Simulation summary

| formula | case | theory | remark | result |
|---|---|---|---|---|
| HCOOH* → HCOO* + H* on Cu(111) | - | harmonic transition-state theory on rev-vdW-DF2 | this method missed its lab check on barriers | log10 of the forward rate constant in s⁻¹ (200 °C) 8.1; log10 of the forward rate constant in s⁻¹ (300 °C) 9.0; log10 of the forward rate constant in s⁻¹ (400 °C) 9.6; log10 of the backward rate constant in s⁻¹ (300 °C, per site at unit coverages) 5.7; log10 of the reaction probability per collision from the gas (300 °C) -3.5 |
| bare W(110) | reaction MoOF4 → MoF4* + O* at a full inhibitor layer of bis(dimethylamino)dimethylsilane (bound by SiMe2(NMe2)2 → SiC4H12N* + C2H6N*; 1.3 per nm²), less one molecule per cell,, 1.48 nm² cell, gas at 10 Pa | transition-state theory on r2SCAN+rVV10 | not checked against measurements; with estimated vibrations | Arrhenius activation energy of the reaction from the adsorbed state (400 °C) 0.02 eV; log10 of the prefactor of the reaction from the adsorbed state in s⁻¹ (400 °C) 13.2; log10 of the rate constant of the reaction from the adsorbed state in s⁻¹ (400 °C) 13.1; log10 of the reverse rate constant in s⁻¹ (400 °C) 5.9; log10 of the reaction probability per collision (400 °C) 0.0 |
| amorphous oxide with a metal composition of In:Ga:Zn = 1:3:6 | O atom (bonded to 1 Ga and 3 Zn; to 1 Ga and 2 Zn without the defect; 2.55 Å from the defect) at interstitial H (charge -1; as H on metal; nearest metals Zn at 1.7 Å, Zn at 1.7 Å, Zn at 2.9 Å, Ga at 3.0 Å and Zn at 3.3 Å) | LAK on r2SCAN geometries | such values missed their lab check; a learned potential made the glass; usually not the lowest form at this charge; includes a lasting rearrangement of the glass; the sign means little, as η is near 1 | quadrupole coupling C_Q of ¹⁷O 2.43 MHz |
| α-cristobalite SiO2(101) with 4.9 Q³ silanols/nm² | C atom (in C4H11NSi; bonded to 2 H and N) of the adsorbed product of the step O-SiMe2(NMe2)* + H → O-SiMe2(NMeCH2)* + H2 (earlier: SiMe2(NMe2)2 binds at O-H and loses NMe2 as HNMe2), coverage 0.61 per nm² | r2SCAN ΔSCF on r2SCAN+rVV10 geometries | not checked against measurements; the product may have lower forms; about the mean of a spin-split line | core-level C 1s binding-energy shift (relative to C bonded to 3 H and N in gaseous SiMe2(NMe2)2) -0.42 eV; initial-state part of the C 1s shift (relative to C bonded to 3 H and N in gaseous SiMe2(NMe2)2) 0.60 eV; final-state (screening) part of the C 1s shift (relative to C bonded to 3 H and N in gaseous SiMe2(NMe2)2) -1.02 eV |